Simulation summary

| Compound | System | Functional | Remark | Result |
|---|---|---|---|---|
| dmap(ads) + H$_{2}$O$_{2}$(ads) → Hdmap(ads) + OOH(ads) on Ni(111) | Hdmap: 1-dimethylamino-2-propanol, dmap: 1-dimethylamino-2-propoxide | harmonic transition-state theory on RPBE//rev-vdW-DF2 | close to its periodic image, so may depend on the cell's size; no saddle was found on the path; a reactant or product has no intact minimum; further bonds break past the saddle | log10 of the forward rate constant in s⁻¹ (200 °C, per site at unit coverages) 8.5; log10 of the forward rate constant in s⁻¹ (300 °C, per site at unit coverages) 9.3; log10 of the forward rate constant in s⁻¹ (400 °C, per site at unit coverages) 9.9 |
| antipolar orthorhombic (Pbca) HfO$_{2}$ doped with 6.25 cat.% La, charge-compensated by oxygen vacancies on 1.56% of the O sites | coherent with the (111) plane of the polar phase at -3% biaxial strain, in its own most stable orientation, one SQS supercell (Hf$_{30}$La$_{2}$O$_{63}$) | HSE06 on r²SCAN+rVV10 geometries | not checked against measurements | theoretical band gap (counting any defect levels) 4.94 eV |